{"formula": "B at the Σ5 (001) twist grain boundary in bcc W", "case": "one solute atom per 1.00 nm²", "xc": "RPBE", "remark": "the same calculation in r2SCAN missed its lab check", "segregation energy from an interstitial site in bulk W (negative if bound) (most stable site) [eV]": -4.06}